Ca2Pd3O8 in C2/m, temperature: 300, mass of: Ca, mass: 112.4 by Boltzmann equation in r2SCAN+U, with Ca's mass set to 112.4 -> mean lattice thermal conductivity at 300 K by the Boltzmann equation in r2SCAN+U, with one element's mass changed 13.69 W/(m K), lattice thermal conductivity in its best direction at 300 K by the Boltzmann equation in r2SCAN+U, with one element's mass changed 15.39 W/(m K), lattice thermal conductivity in its worst direction at 300 K by the Boltzmann equation in r2SCAN+U, with one element's mass changed 10.51 W/(m K), ratio of the best direction's lattice thermal conductivity to the worst's at 300 K by the Boltzmann equation in r2SCAN+U, with one element's mass changed 1.47, mean lattice thermal conductivity with one isotope of each element at 300 K by the Boltzmann equation in r2SCAN+U, with one element's mass changed 14.04 W/(m K), mean width of the phonons, as a share of their frequency, at 300 K by the Boltzmann equation in r2SCAN+U, with one element's mass changed 0.72 %
triclinic RuMo$_{2}$Se$_{4}$ in #2 by r2SCAN+rVV10 -> formation energy -0.7 eV per atom
monoclinic Ho$_{5}$S$_{7}$ in #12 by Meep, on r2SCAN -> wire-grid extinction ratio at 365 nm 4.2 dB, wire-grid transmittance at 365 nm 89 %
rhombohedral ordered Mg$_{0.5}$Zn$_{0.5}$TiO$_{3}$ in #146 by r2SCAN -> magnetic moment 0.0 μB per atom
monoclinic B$_{2}$F$_{4}$ in #14 by HSE06 -> computed band gap 6.8 eV
monoclinic TlCu$_{2}$Se$_{3}$ in #9 by HSE06 -> density 6.64 g/cm³, energy above competing phases 40 meV/atom
hexagonal ScSe in #194, spin-orbit: if heavy by phonons alone in r2SCAN, at 300 K -> phonon-limited resistivity at 300 K in r2SCAN, with any correction for spin-orbit coupling 34.33 μΩ cm, mean free path of electrons at 300 K in r2SCAN, with any correction for spin-orbit coupling 5.1 nm
tetragonal CrVO$_{5}$ in #85 by r2SCAN+U+rVV10 -> bulk modulus 48 GPa